Simulation summary

crystal, space group, functional, remark, direct absorption edge (α = 1 μm⁻¹) [eV], theoretical blueshift of the absorption onset from the bandgap [eV], direct absorption edge (α = 10 μm⁻¹) [eV], optical absorption coefficient for vertical transitions at a wavelength of 589 nm [per μm], ideal solar cell efficiency for a 0.5 μm thick absorber with direct absorption only [%]
K3AsO3Se, P21/m, r²SCAN shifted to the HSE06 gap, -, 4.23, 0.21, 5.02, 0.00, 0.0
Sr2Zn3F10, C2/m, r²SCAN shifted to the HSE06 gap, -, 7.94, 1.14, 8.68, 0.00, 0.0
Ge3O4, P4_2/mbc, r²SCAN shifted to the HSE06 gap, -, 3.24, 0.06, 3.71, 0.00, 2.4
KSmIn2I6, R3, r²SCAN+rVV10 shifted to the HSE06 gap, 4f levels left out, 3.18, 0.10, 3.38, 0.00, 2.8
Rb5SbO4Br2, Amm2, r²SCAN+rVV10 shifted to the HSE06 gap, -, 4.34, 0.48, 5.13, 0.00, 0.0
SmB6O8[B(OH)3](OH)5, P-1, r²SCAN+rVV10 shifted to the HSE06 gap, 4f levels left out, 7.92, 0.10, 8.65, 0.00, 0.0
C9H8N2S, P4_3, r²SCAN+rVV10 shifted to the HSE06 gap, -, 3.58, 0.02, 3.59, 0.00, 1.0
NiNpSn2O8, Cmmm, r²SCAN+U shifted to the HSE06 gap, -, 3.44, 0.29, 3.81, 0.00, 1.4